DFT results

Within r²SCAN + T-matrix and Boltzmann transport, a Cl(N) center in w-aluminum nitride (1×10²⁰ cm⁻³ neutral defects, Cl displaced from the lattice site after relaxation) (remark: this method missed its lab check; the change in the bonds probably reaches beyond the atoms calculated) is found to have an avg. phonon-defect scattering rate (ΔIFC only, f = 2 THz) of 7.8 ns⁻¹, an avg. phonon-defect scattering rate (ΔIFC only, f = 3 THz) of 150 ns⁻¹, an avg. phonon-defect scattering rate (ΔIFC only, f = 4 THz) of 360 ns⁻¹, an avg. phonon-defect scattering rate (ΔIFC only, f = 6 THz) of 100 ns⁻¹, an avg. phonon-defect scattering rate (ΔIFC only, f = 8 THz) of 160 ns⁻¹ and an avg. phonon-defect scattering rate (ΔIFC only, f = 12 THz) of 200 ns⁻¹.
The reaction Ru(tmm)(CO)3 → Ru(tmm)(CO)2* + CO (Ru(tmm)(CO)3 = tricarbonyl(trimethylenemethane)ruthenium) at a full inhibitor layer of 3-hexyne (bound by hexyne + H* → C6H11*; 2.5 per nm²) on amorphous HfO2 surface bearing 6.7 OH groups per nm² (1.19 nm² supercell) was studied in optB88-vdW//r²SCAN+rVV10 (remark: not checked against measurements; a higher saddle may lie on the way; from a constrained structure, not a true saddle; one patch of a glass that a learned potential made), where its ΔE‡ relative to the separated reactants equals 2.66 eV, its activation energy Ea referenced to the adsorbed state equals 3.44 eV and its ΔETS = ETS(with inhibitor) − ETS(without inhibitor), best site on each surface equals 2.08 eV.
An O atom (bonded to 3 Ga and 1 Zn at 1.85 to 2.28 Å) in amorphous gallium zinc oxide with an atomic Ga:Zn ratio of 2:1 (sample 1, generated by quenching, no defect introduced) was studied in DFT-r2SCAN (remark: such values missed their lab check; a learned potential made the glass), where its oxygen-17 quadrupolar coupling C_Q equals -3.59 MHz and its asymmetry parameter of the nuclear quadrupole interaction equals 0.58.
Within HSE06-D3(BJ)//r²SCAN+rVV10, the etch step (*Si)2SiBr2 → the surface without it + SiBr2(g) (SiBr2 leaving; once the site has reacted with 1 HBr) on Si(100)(2×1)-Br, one Br atop each dimer atom (1.18 nm² surface cell) (remark: r2SCAN+rVV10 missed its lab check on barriers; includes the strain of a crowded layer) is found to have an activation barrier of 1.96 eV, an Ea,rev (from the adsorbed products) of 0.08 eV and an overall barrier height with desorption, max(Ej − Ei) for state j after state i of 2.72 eV.